Computed values

Formula	Symmetry	System	Method	Remark	Result
cubic ZrN	Fm3̄m	C interstitial (Cᵢ), most stable site, C takes a site of N and pushes that atom out, C next to 1 N, host N displaced off the lattice sites, C taken from CH4 with release of H2	RPBE on rescaled r2SCAN geometries	not checked against measurements	solution energy E_sol excluding zero-point energy 5.34 eV; ΔE_sol (with r2SCAN ZPE correction) 4.81 eV
extra In atom in amorphous SiOₓ with x = 1.5	-	q = +1, EF = Eg/2 above the VBM, average of the lowest-energy sites of all cells	HSE06 on r2SCAN geometries	not checked against measurements; the glass is a bond-switching model	insertion energy relative to an isolated In atom -1.06 eV
Al atom dissolved interstitially in amorphous Zn₂SiO₄	-	q = +1, EF = Eg/2 above the VBM, average of the lowest-energy sites of all cells	HSE06 on r2SCAN geometries	not checked against measurements; a learned potential made the glass; charge or spin leaves the guest in some cells	insertion energy relative to an isolated Al atom -7.29 eV
an extra Na atom in amorphous Ta3N5	-	charge +1, Fermi level at mid-gap, mean over cells' lowest sites	HSE06 on r2SCAN geometries	not checked against measurements; a learned potential made the glass	insertion energy relative to an isolated Na atom -3.62 eV